First-principles data

Task: estimate the r²SCAN result for CuLaRh (space group Imma).
Answer: density 9.23 g/cm³, energy above competing phases 60 meV/atom, cohesive energy 4.92 eV/atom and states at Fermi level 0.40 per eV per atom

Task: estimate the r²SCAN result for Al3NTi5 (space group P63/mcm).
Answer: density 4.12 g/cm³, energy above competing phases 100 meV/atom, cohesive energy 5.03 eV/atom and states at Fermi level 0.65 per eV per atom

Q: What does r²SCAN give for CoNiSi4 (space group P4/mmm)?
A: The density is 5.03 g/cm³, the energy above competing phases is -27 meV/atom, the cohesive energy is 5.10 eV/atom and the states at Fermi level is 0.17 per eV per atom.

Task: estimate the r²SCAN result for Au4Cd4K5 (space group I4/m).
Answer: density 6.08 g/cm³, energy above competing phases 46 meV/atom, cohesive energy 1.95 eV/atom and states at Fermi level 0.32 per eV per atom

Task: estimate the r²SCAN result for Mg2SeS (space group R3m).
Answer: density 2.71 g/cm³, energy above competing phases 28 meV/atom and cohesive energy 3.77 eV/atom

Task: estimate the r²SCAN result for Fe4Ni3 (space group P-1).
Answer: density 8.41 g/cm³, energy above competing phases 30 meV/atom, cohesive energy 4.71 eV/atom and states at Fermi level 0.69 per eV per atom

Task: estimate the r2SCAN+D4 result for AuSbSe (space group Pca21).
Answer: density 8.33 g/cm³ and energy above competing phases 25 meV/atom

Task: estimate the r2SCAN+rVV10 result for orthorhombic perovskite lanthanum indium oxide.
Answer: density 7.19 g/cm³, energy above competing phases -39 meV/atom and cohesive energy 5.95 eV/atom